Zn$_5$S$_4$Se (R3m), uniaxial [0001] strain of +1% / Stillinger-Weber (force field) / mean atomic volume 20.5 Å^3/atom